DFT results

orthorhombic V4Cu3Ni (Fmm2); PBEsol (remark: doubtful: the cell and its end members may not have kept one structure); formation energy referenced to the Pmma phases of VNi and VCu 7.703 meV atom⁻¹